Calculated properties

| Crystal | Symmetry | Case | Method | Remark | Result | observed |
|---|---|---|---|---|---|---|
| Ga3AlP4 | P-4m2 | +1.5% biaxial strain in the (001) plane | PBEsol on HSE06 bands + SOC | doubtful | μn (directional avg., T = 300 K) 375.9 cm2/V·s; μn (∥ strain plane, avg., 300 K) 536.2 cm2/V·s; electron mobility perpendicular to the strained plane at 300 K 55.37 cm2/V·s | - |
| rhombohedral ScGaCO | R-3m, no. 166 | - | PBEsol on HSE06 bands + SOC | - | μn (directional avg., T = 300 K) 62.41 cm2/V·s; electron mobility in the ab plane at 300 K 93.59 cm2/V·s; μe along c at 300 K 0.067 cm2/V·s; direction-averaged hole drift mobility at 300 K 188.5 cm2/V·s; 300 K ab-plane hole mobility μh 280.4 cm2/V·s | - |
| orthorhombic ordered Si0.5Ge0.5 | Fmmm, no. 69 | -1% equibiaxial strain in (001) | PBEsol on HSE06 bands + SOC | - | μn (directional avg., T = 300 K) 6156 cm2/V·s; μn (∥ strain plane, avg., 300 K) 5271 cm2/V·s; electron mobility perpendicular to the strained plane at 300 K 7926 cm2/V·s; direction-averaged hole drift mobility at 300 K 1485 cm2/V·s; average μh in the strain plane at 300 K 1750 cm2/V·s; hole drift mobility perpendicular to the plane of strain (T = 300 K) 955.6 cm2/V·s | - |
| InAlN2 | R-3m | at 7.5 GPa | PBEsol on HSE06 bands + SOC | - | μn (directional avg., T = 300 K) 739.7 cm2/V·s; electron mobility in the ab plane at 300 K 698.0 cm2/V·s; μe along c at 300 K 823.2 cm2/V·s; direction-averaged hole drift mobility at 300 K 83.78 cm2/V·s; 300 K ab-plane hole mobility μh 59.29 cm2/V·s; mobility of holes in the c direction at 300 K 132.8 cm2/V·s | - |
| tetragonal ordered Ge0.25Si0.75 | P-4m2, no. 115 | +4.5% shear deformation between [100] and [001] | PBEsol on HSE06 bands + SOC | doubtful | μn (directional avg., T = 300 K) 1520 cm2/V·s | - |
| orthorhombic Sc2S2Se | Immm, no. 71 | - | PBEsol on HSE06 bands + SOC | - | μn (directional avg., T = 300 K) 80.45 cm2/V·s; μe along the stress axis at 300 K 65.01 cm2/V·s; mean electron mobility transverse to the applied stress at 300 K 88.17 cm2/V·s; direction-averaged hole drift mobility at 300 K 118.6 cm2/V·s; hole mobility along the stress direction at 300 K 87.94 cm2/V·s; 300 K mobility of holes averaged over directions perpendicular to the stress 134.0 cm2/V·s | - |
| tetragonal Hf2N2O | I4/mmm, no. 139 | - | PBEsol on HSE06 bands + SOC | - | μn (directional avg., T = 300 K) 182.3 cm2/V·s; electron mobility in the ab plane at 300 K 272.3 cm2/V·s; μe along c at 300 K 2.460 cm2/V·s; direction-averaged hole drift mobility at 300 K 75.06 cm2/V·s; 300 K ab-plane hole mobility μh 112.4 cm2/V·s; mobility of holes in the c direction at 300 K 0.391 cm2/V·s | - |
| NaSrAs | F-43m | - | PBEsol on HSE06 bands + SOC | - | μn (directional avg., T = 300 K) 284.5 cm2/V·s | - |
| CdI2-type SiS2 | P-3m1 | - | PBEsol on HSE06 bands + SOC | - | μn (directional avg., T = 300 K) 101.2 cm2/V·s; electron mobility in the ab plane at 300 K 145.5 cm2/V·s; μe along c at 300 K 12.51 cm2/V·s; μe along the stress axis at 300 K 145.5 cm2/V·s; mean electron mobility transverse to the applied stress at 300 K 79.02 cm2/V·s; direction-averaged hole drift mobility at 300 K 50.51 cm2/V·s | - |
| delafossite silver indium oxide | R-3m, no. 166 | - | PBEsol on HSE06 bands + SOC | - | μn (directional avg., T = 300 K) 317.1 cm2/V·s; electron mobility in the ab plane at 300 K 283.3 cm2/V·s; μe along c at 300 K 384.6 cm2/V·s; μn (∥ strain plane, avg., 300 K) 334.0 cm2/V·s; electron mobility perpendicular to the strained plane at 300 K 283.3 cm2/V·s; direction-averaged hole drift mobility at 300 K 16.57 cm2/V·s | AgInO2 (delafossite, R-3m): electron mobility = 1.4 cm²/(V s) (film, 3.3e+20 carriers per cm³, 298 K, Hall mobility, n-type, Sn doped), electron mobility = 1.4 cm²/(V s) (film, 3.3e+20 carriers per cm³, 298 K, Hall mobility, Sn-doped, degenerate n-type) |
| tetragonal InAl2P3 | I-4m2, no. 119 | +1% equibiaxial strain in (001) | PBEsol on HSE06 bands + SOC | - | μn (directional avg., T = 300 K) 323.6 cm2/V·s; μn (∥ strain plane, avg., 300 K) 394.1 cm2/V·s; electron mobility perpendicular to the strained plane at 300 K 182.7 cm2/V·s; direction-averaged hole drift mobility at 300 K 137.3 cm2/V·s; average μh in the strain plane at 300 K 142.5 cm2/V·s; hole drift mobility perpendicular to the plane of strain (T = 300 K) 126.7 cm2/V·s | - |
| orthorhombic ordered Sc0.25Al0.75N | Amm2, no. 38 | - | PBEsol on HSE06 bands + SOC | - | μn (directional avg., T = 300 K) 368.8 cm2/V·s; μe along the stress axis at 300 K 451.5 cm2/V·s; mean electron mobility transverse to the applied stress at 300 K 327.4 cm2/V·s | - |